DFT results

Compound  System  Method  Remark  Result
decomposition of surface-bound CH$_{3}$ to surface-bound CH$_{2}$ and hydrogen adatom on Co(0001)  -  optB88-vdW//rev-vdW-DF2  the same calculation in rev-vdW-DF2 missed its lab check  barrier height from the adsorbed reactant to the transition state 0.70 eV
reaction Ir(EtCp)(cod)* → Ir(cyclo[C(CHCH3)CHCHCHCH])(cod)* + H* on Ir(111) precovered with 1.2 (EtCp) per nm²  1.61 nm² cell, cod: 1,5-cyclooctadiene  rev-vdW-DF2  this method missed its lab check on clean surfaces' barriers; the barrier may be too high, as the path starts above the reactants' lowest state  barrier height from the adsorbed reactant to the transition state 0.93 eV
the reaction Ti(NH2)(Cp)* → Ti(NH2)* + (Cp)* on N/Ti-terminated TiN(100)  -  r2SCAN+rVV10//rev-vdW-DF2  the same calculation in rev-vdW-DF2 missed its lab check  barrier height from the adsorbed reactant to the transition state 2.12 eV
the reaction cyclo[CH(SiH2)CHCHCHCH]* → (Cp)* + SiH2* on Si-terminated C49-TiSi2(021) (axes a < c < b)  -  rev-vdW-DF2  this method missed its lab check  barrier height from the adsorbed reactant to the transition state 0.65 eV
bond-breaking step HCOO* → CO$_{2}$* + hydrogen adatom on rhodium (111) with a preadsorbed CO density of 6.0 nm⁻²  in-plane cell area 1.01 nm²  RPBE//rev-vdW-DF2  the barrier may be too high, as the path starts above the reactants' lowest state  barrier height from the adsorbed reactant to the transition state 0.83 eV; E$_{a}$ of the reverse step, with the products adsorbed apart as the reference 1.18 eV; ΔE$_{a}$,app (covered − clean), with gas-phase reference states -0.04 eV
IrH(PF$_{3}$) dissociation into IrH and PF$_{3}$ on the Si-terminated (011) surface of IrSi (lattice axes b < a < c)  -  rev-vdW-DF2  this method missed its lab check; a much lower path may exist; only an estimate, as no saddle converged  barrier height from the adsorbed reactant to the transition state 1.95 eV
decomposition of surface-bound CH$_{3}$C to surface-bound CH$_{2}$C and hydrogen adatom on Ni(111)  -  optB88-vdW//rev-vdW-DF2  the same calculation in rev-vdW-DF2 missed its lab check  barrier height from the adsorbed reactant to the transition state 0.99 eV
the reaction Al(CH3)3I* → Al(CH3)3* + I* on Mo(110)  -  r2SCAN+rVV10//rev-vdW-DF2  the same calculation in rev-vdW-DF2 missed its lab check; an adsorbate has partly split; a pose with a barely broken bond is lower; further bonds break past the saddle  barrier height from the adsorbed reactant to the transition state 0.06 eV